Crystal, Space group, Case, Functional, Result
ScFeCo2Sb2, Pmn21, "Rh substituting for Co (next to 1 Fe, 4 Sb and 3 Sc), 1 in 8", GGA-PBEsol, DOS within ~0.4 eV of EF 0.526 states/eV per atom; spin polarisation of the electronic states near the Fermi level 32.37 %; net spin magnetization integrated over the cell 12 Bohr magnetons; maximum spin magnetic moment on a single atom 2.755 Bohr magnetons
BaSrCa₂Cu, "P2/m, #10", "potassium on the barium site, on 1 of 6 sublattice sites", GGA-PBEsol, DOS within ~0.4 eV of EF 0.999 states/eV per atom
YRhZn, P31m, "neutral Y-on-Zn antisite, 27-atom cell", r²SCAN, DOS within ~0.4 eV of EF 0.517 states/eV per atom
SnSi₄C, "Imm2, #44", "neutral tin monovacancy, calculated in a cell of 30 atoms", LDA, DOS within ~0.4 eV of EF 0.185 states/eV per atom
Pd7ZnAs2Te2, I4/mmm, "Al substituting for As, 1 in 4", HSE, DOS within ~0.4 eV of EF 0.354 states/eV per atom
W₂AlInO₈, "C2/c, #15", -, AM05, DOS within ~0.4 eV of EF 0.415 states/eV per atom
Sr3Fe2SnO9, P-3, "neutral O vacancy (next to 2 Fe), 45-atom cell", HSE, DOS within ~0.4 eV of EF 0.026 states/eV per atom; spin polarisation of the electronic states near the Fermi level 99.90 %; net spin magnetization integrated over the cell 26 Bohr magnetons; maximum spin magnetic moment on a single atom 3.866 Bohr magnetons
Ti3Ta4VC4, P3m1, -, OFR2, DOS within ~0.4 eV of EF 0.623 states/eV per atom
Co₅Pt₂Pd, "Pmm2, #25", "gold on the platinum site (next to 6 Co, 4 Pd and 2 Pt), on 1 of 8 sublattice sites", GGA-PBEsol, DOS within ~0.4 eV of EF 1.122 states/eV per atom; spin polarisation of the electronic states near the Fermi level -55.66 %; net spin magnetization integrated over the cell 38.57 Bohr magnetons; maximum spin magnetic moment on a single atom 1.811 Bohr magnetons
La₄GeBiTe₂, "P2/m, #10", -, HISS, DOS within ~0.4 eV of EF 0.270 states/eV per atom
Hf3NbMo2N6, R3, -, HSE, DOS within ~0.4 eV of EF 0.213 states/eV per atom
VMo₃N₄, "P6̄m2, #187", "neutral nitrogen monovacancy (next to 3 Mo and 3 V), calculated in a cell of 32 atoms", r²SCAN, DOS within ~0.4 eV of EF 0.409 states/eV per atom